Computed values

formula & space group & functional & result \\
\hline
Cs$_{3}$NaCr$_{2}$Cl$_{9}$ & No. 164 & r²SCAN+U+rVV10 shifted to the HSE06 gap & refractive index at 589 nm (E ⊥ c) 1.59; n (E ∥ c, λ = 589 nm) 1.54 \\
Cu2HgSiSe2S2 & C2 & r²SCAN shifted to the HSE06 gap & RI at 589 nm (vibration direction 38° from a) 3.03; refractive index for 589 nm light polarised parallel to the b-axis 3.17; RI at 589 nm (11° from the c axis) 3.16 \\
RbPdF$_{5}$ & No. 74 & r²SCAN shifted to the HSE06 gap & a-axis refractive index at 589 nm 1.84; refractive index for 589 nm light polarised parallel to the b-axis 1.74; n (E ∥ c, λ = 589 nm) 1.75 \\
CsSmHgTe$_{3}$ & No. 63 & r²SCAN+rVV10 shifted to the HSE06 gap & a-axis refractive index at 589 nm 3.24; refractive index for 589 nm light polarised parallel to the b-axis 2.93; n (E ∥ c, λ = 589 nm) 3.32 \\
In3AsSe3 & Pmn21 & r²SCAN+rVV10 shifted to the HSE06 gap & a-axis refractive index at 589 nm 2.94; refractive index for 589 nm light polarised parallel to the b-axis 3.14; n (E ∥ c, λ = 589 nm) 3.16 \\
Ag2AuAlF6 & C2/m & r²SCAN shifted to the HSE06 gap & n(589 nm) for E ⊥ bc 1.77; refractive index for 589 nm light polarised parallel to the b-axis 1.85; n (E ∥ c, λ = 589 nm) 2.12 \\
monoclinic Sr₂IrNbO₆ & #12 & r²SCAN shifted to the HSE06 gap & refractive index for 589 nm light polarised parallel to the b-axis 2.53; principal refractive index at 589 nm (axis close to the bc-plane normal) 2.53; RI at 589 nm (3° from the c axis) 2.55 \\
C$_{13}$H$_{9}$NO$_{2}$ & No. 4 & r²SCAN+rVV10 shifted to the HSE06 gap & n (E ∥ c, λ = 589 nm) 1.89; refractive index for 589 nm light polarised parallel to the b-axis 1.97; n(589 nm) for E ⊥ bc 2.37 \\
Tl2GeTeO6 & R3 & r²SCAN+rVV10 shifted to the HSE06 gap & refractive index at 589 nm (E ⊥ c) 2.17; n (E ∥ c, λ = 589 nm) 2.15 \\
Ca$_{3}$BiP & No. 12 & r²SCAN+rVV10 shifted to the HSE06 gap & refractive index for 589 nm light polarised parallel to the b-axis 4.00; principal refractive index at 589 nm (axis close to the bc-plane normal) 4.08; RI at 589 nm (7° from the c axis) 4.22 \\
Rb2VO2F3 & Pnma & r²SCAN shifted to the HSE06 gap & a-axis refractive index at 589 nm 1.66; refractive index for 589 nm light polarised parallel to the b-axis 1.85; n (E ∥ c, λ = 589 nm) 1.61 \\
MoF5 & C2/c & r²SCAN+U+rVV10 shifted to the HSE06 gap & n (E ∥ c, λ = 589 nm) 1.71; refractive index for 589 nm light polarised parallel to the b-axis 1.81; n(589 nm) for E ⊥ bc 1.90 \\
C25H27N3O4 & P1 & r²SCAN+rVV10 shifted to the HSE06 gap & RI at 589 nm (52° from the c axis) 1.64; refractive index n at 39° from [010] (λ = 589 nm) 1.81; RI at 589 nm (38° from the c axis) 1.86 \\
SrMg(CO$_{3}$)$_{2}$ & No. 148 & r²SCAN shifted to the HSE06 gap & refractive index at 589 nm (E ⊥ c) 1.69; n (E ∥ c, λ = 589 nm) 1.52 \\
MgInAlTe$_{4}$ & No. 82 & r²SCAN+rVV10 shifted to the HSE06 gap & refractive index at 589 nm (E ⊥ c) 3.03; n (E ∥ c, λ = 589 nm) 2.97 \\
Tl$_{2}$V$_{5}$O$_{13}$ & No. 107 & r²SCAN+U shifted to the HSE06 gap & refractive index at 589 nm (E ⊥ c) 2.25; n (E ∥ c, λ = 589 nm) 2.26 \\
Sr$_{2}$P$_{7}$Br & No. 11 & r²SCAN shifted to the HSE06 gap & RI at 589 nm (21° from the c axis) 2.83; RI at 589 nm (vibration direction 26° from a) 2.94; refractive index for 589 nm light polarised parallel to the b-axis 2.97 \\
Cu2PdF8 & P21/c & r²SCAN shifted to the HSE06 gap & RI at 589 nm (vibration direction 29° from a) 2.02; refractive index for 589 nm light polarised parallel to the b-axis 2.07; RI at 589 nm (54° from the c axis) 2.18 \\
La$_{2}$GeRuO$_{8}$ & No. 5 & r²SCAN shifted to the HSE06 gap & refractive index for 589 nm light polarised parallel to the b-axis 2.31; RI at 589 nm (57° from the c axis) 2.58; RI at 589 nm (vibration direction 17° from a) 2.70 \\
KLiP2O6 & C2/c & r²SCAN shifted to the HSE06 gap & refractive index for 589 nm light polarised parallel to the b-axis 1.51; RI at 589 nm (vibration direction 17° from a) 1.52; RI at 589 nm (16° from the c axis) 1.53 \\
CsRbV$_{2}$O$_{6}$ & No. 15 & r²SCAN shifted to the HSE06 gap & RI at 589 nm (5° from the c axis) 1.75; refractive index for 589 nm light polarised parallel to the b-axis 1.85; principal refractive index at 589 nm (axis close to the bc-plane normal) 1.90 \\
TmInSnCl6 & P312 & r²SCAN+rVV10 shifted to the HSE06 gap & refractive index at 589 nm (E ⊥ c) 2.04; n (E ∥ c, λ = 589 nm) 1.98 \\
YFe$_{2}$O$_{4}$ & No. 2 & r²SCAN+U shifted to the HSE06 gap & refractive index n at 30° from [010] (λ = 589 nm) 1.61; RI at 589 nm (vibration direction 42° from a) 2.22; RI at 589 nm (vibration direction 54° from a) 2.53 \\
NaBe2InF8 & C2/m & r²SCAN shifted to the HSE06 gap & refractive index for 589 nm light polarised parallel to the b-axis 1.37; a-axis refractive index at 589 nm 1.37; n (E ∥ c, λ = 589 nm) 1.38 \\
RbKTcBr6 & P-31c & r²SCAN+rVV10 shifted to the HSE06 gap & refractive index at 589 nm (E ⊥ c) 2.02; n (E ∥ c, λ = 589 nm) 2.07 \\
Rb$_{2}$PdSe$_{2}$ & No. 71 & r²SCAN+rVV10 shifted to the HSE06 gap & a-axis refractive index at 589 nm 3.17; refractive index for 589 nm light polarised parallel to the b-axis 2.64; n (E ∥ c, λ = 589 nm) 2.07 \\
TmScO$_{2}$Te & No. 11 & r²SCAN shifted to the HSE06 gap & n(589 nm) for E ⊥ bc 2.50; refractive index for 589 nm light polarised parallel to the b-axis 2.54; n (E ∥ c, λ = 589 nm) 2.71 \\
MgSb$_{2}$Te$_{4}$ & No. 166 & r²SCAN shifted to the HSE06 gap with spin–orbit coupling & refractive index at 589 nm (E ⊥ c) 5.22; n (E ∥ c, λ = 589 nm) 5.61 \\
Sr3Fe2MoO9 & P-3m1 & r²SCAN+U shifted to the HSE06 gap & refractive index at 589 nm (E ⊥ c) 2.38; n (E ∥ c, λ = 589 nm) 2.37 \\
AlIrBr$_{6}$ & No. 5 & r²SCAN+rVV10 shifted to the HSE06 gap & RI at 589 nm (close to the ab-plane normal) 2.14; RI at 589 nm (vibration direction 3° from a) 2.26; refractive index for 589 nm light polarised parallel to the b-axis 2.26 \\
Li2AgRhF8 & Cmmm & r²SCAN shifted to the HSE06 gap & a-axis refractive index at 589 nm 2.38; refractive index for 589 nm light polarised parallel to the b-axis 1.83; n (E ∥ c, λ = 589 nm) 2.04 \\
La$_{2}$PuTaN$_{5}$ & No. 36 & r²SCAN shifted to the HSE06 gap & a-axis refractive index at 589 nm 3.52; refractive index for 589 nm light polarised parallel to the b-axis 3.14; n (E ∥ c, λ = 589 nm) 3.01 \\